Compound & System & Functional & Remark & Result \\
\hline
reaction RuO(dmpd)* → RuO* + dmpd* on Ru(10-11) & dmpd: 2,4-dimethylpentadienyl & harmonic transition-state theory on rev-vdW-DF2 & this method missed its lab check on barriers & log₁₀ of the forward rate constant kf (s⁻¹) at 200 °C 8.6; log₁₀ of the forward rate constant kf (s⁻¹) at 300 °C 9.3; log₁₀ of the forward rate constant kf (s⁻¹) at 400 °C 9.9; lg(k_rev/s⁻¹) at 300 °C, site-normalised, unit coverages 6.2 \\
*CH3C(CH3)N → *CH3C(CH2)N + *H over Mo(321) & - & harmonic transition-state theory on rev-vdW-DF2 & this method missed its lab check on barriers & log₁₀ of the forward rate constant kf (s⁻¹) at 200 °C 12.2; log₁₀ of the forward rate constant kf (s⁻¹) at 300 °C 12.2; log₁₀ of the forward rate constant kf (s⁻¹) at 400 °C 12.2; lg(k_rev/s⁻¹) at 300 °C, site-normalised, unit coverages 4.8 \\
*C2H5 → *C2H4 + *H over Ir(111) & - & harmonic transition-state theory on optB88-vdW//rev-vdW-DF2 & the same calculation in rev-vdW-DF2 missed its lab check on barriers & log₁₀ of the forward rate constant kf (s⁻¹) at 200 °C 8.0; log₁₀ of the forward rate constant kf (s⁻¹) at 300 °C 8.8; log₁₀ of the forward rate constant kf (s⁻¹) at 400 °C 9.4; lg(k_rev/s⁻¹) at 300 °C, site-normalised, unit coverages 6.3 \\
reaction Rh(acac)(CO)2* → Rh(CH3C(O)CHC(CH2)O)(CO)2* + H* on Rh(111) precovered with 3.8 NH per nm² & 1.57 nm² cell, acac: acetylacetonate & harmonic transition-state theory on RPBE//rev-vdW-DF2 & may be too fast, as any rise to the separated fragments isn't counted & log₁₀ of the forward rate constant kf (s⁻¹) at 200 °C 7.4; log₁₀ of the forward rate constant kf (s⁻¹) at 300 °C 8.3; log₁₀ of the forward rate constant kf (s⁻¹) at 400 °C 8.9; log10 of the reactive sticking probability at 300 °C, assuming no blocking by the layer -9.0 \\